DFT results

Crystal  System  Method  Remark  Result
w-Al0.83Sc0.17N:Gd with Gd at 12.5% of cation sites  zero external stress, random alloy modelled by one Al34Sc8Gd6N48 SQS  HSE  this method missed its lab check; 4f levels left out  calculated band gap (counting any defect levels) 4.31 eV
SiH3Br adsorbate on Mo5Si3(110), Si-terminated  -  detailed balance with unit sticking on RPBE//rev-vdW-DF2  the same calculation in rev-vdW-DF2 missed its lab check on binding energies  log10 of the thermal desorption rate constant k_des in s⁻¹ at 200 °C 11.0; log10 of the thermal desorption rate constant k_des in s⁻¹ at 300 °C 11.9; log10 of the thermal desorption rate constant k_des in s⁻¹ at 400 °C 12.6